{"compound": "Al at the Σ5 (001) twist grain boundary in bcc Mo", "system": "1.01 solute atoms per nm²", "method": "PBEsol", "remark": "the same calculation in r2SCAN missed its lab check", "segregation energy from its most stable site in bulk Mo (negative if bound) (most stable site) [eV]": -0.21}